Computed values

Formula & Space group & Method & Electron effective mass [electron masses] \\
\hline
GeSi7 & P-43m & r²SCAN & 0.40 \\